First-principles data

- Sr2ZrTiO6 (I4/m): DFT (PBEsol) total (electronic + ionic) dielectric constant 74.0
- YLu$_{3}$O$_{6}$ (R3): DFT (PBEsol) total (electronic + ionic) dielectric constant 14.9
- MgSnO$_{3}$ (C2/m): DFT (PBE) total (electronic + ionic) dielectric constant 12.9; vs measured: MgSnO3 (phase not stated): static permittivity 33 (ceramic, 293 K, at 1 MHz)
- Zn$_{4}$SeS$_{3}$ (P$\bar{4}$3m): DFT (PBEsol) total (electronic + ionic) dielectric constant 9.3
- Al$_{3}$P$_{2}$As (Imm2): DFT-LDA total (electronic + ionic) dielectric constant 10.8
- AgReO4 (I41/a): DFT (PBEsol) total (electronic + ionic) dielectric constant 9.5
- RbGeCl$_{3}$ (P2$_{1}$/m): DFT (PBEsol) total (electronic + ionic) dielectric constant 6.9
- HfO$_{2}$ (P4$_{2}$/nmc): DFT (PBEsol) total (electronic + ionic) dielectric constant 61.7; vs measured: HfO2 (phase not stated): static permittivity 25 (bulk value)
- LaBr2Cl (Pm): DFT (PBEsol) total (electronic + ionic) dielectric constant 9.6
- HfZr$_{2}$N$_{4}$ (I$\bar{4}$2d): DFT (PBEsol) total (electronic + ionic) dielectric constant 17.2
- Li2ZnCdP2 (P-4m2): DFT (PBE) (remark: doubtful) total (electronic + ionic) dielectric constant 18.5
- ScSi$_{2}$NbO$_{8}$ (I$\bar{4}$m2): DFT (PBEsol) total (electronic + ionic) dielectric constant 14.8
- GaAl$_{3}$As$_{4}$ (Amm2): DFT (PBEsol) (remark: doubtful) total (electronic + ionic) dielectric constant 12.6
- ZrS$_{3}$ (P2$_{1}$/m): PBE+D3(BJ) (remark: doubtful) total (electronic + ionic) dielectric constant 11.2
- SnGeO$_{4}$ (I$\bar{4}$m2): DFT (PBEsol) (remark: doubtful) total (electronic + ionic) dielectric constant 13.8
- zinc-blende GaN (F-43m): DFT (PBE) total (electronic + ionic) dielectric constant 11.1; vs measured: static permittivity 9.3 (zincblende)
- CuAu-ordered AlGaN2 (P-4m2): DFT (r2SCAN) total (electronic + ionic) dielectric constant 8.9
- sulvanite-type Cu$_{3}$TaS$_{4}$: DFT (PBEsol) total (electronic + ionic) dielectric constant 6.6
- Al$_{4}$P$_{3}$As (I2$_{1}$2$_{1}$2$_{1}$): DFT (PBE) total (electronic + ionic) dielectric constant 10.7
- cubic Na$_{3}$SbSe$_{4}$: DFT (r2SCAN) total (electronic + ionic) dielectric constant 14.7
- beta-LiAsSe$_{2}$: DFT (PBE) (remark: doubtful) total (electronic + ionic) dielectric constant 22.0
- AcOBr (P4/nmm): DFT (r2SCAN) total (electronic + ionic) dielectric constant 13.1
- K$_{4}$ICl$_{3}$ (Pm$\bar{3}$m): DFT (PBEsol) total (electronic + ionic) dielectric constant 7.2
- ZnSiN$_{2}$ (P3m1): DFT (PBE) (remark: doubtful) total (electronic + ionic) dielectric constant 11.0
- Li$_{4}$PH (I4$_{1}$/a): DFT (PBEsol) total (electronic + ionic) dielectric constant 19.6
- InAl$_{2}$P$_{2}$As (Imm2): DFT (r2SCAN) total (electronic + ionic) dielectric constant 10.8
- ScIn2GaO6 (R3): DFT (PBE) total (electronic + ionic) dielectric constant 16.7
- Li$_{4}$NaAg$_{3}$S$_{4}$ (P$\bar{4}$3m): DFT (PBE) (remark: doubtful) total (electronic + ionic) dielectric constant 14.0
- Hf$_{2}$SnSiO$_{8}$ (I$\bar{4}$m2): DFT (PBEsol) total (electronic + ionic) dielectric constant 38.2
- tetragonal PbTiO$_{3}$: DFT (PBEsol) total (electronic + ionic) dielectric constant 78.2; vs measured: static permittivity 200 (ceramic, approximate)
- ScAlN$_{2}$ (Cm): DFT (PBE) total (electronic + ionic) dielectric constant 12.9
- K$_{2}$AlInTe$_{4}$ (I$\bar{4}$2m): DFT (PBEsol) total (electronic + ionic) dielectric constant 11.0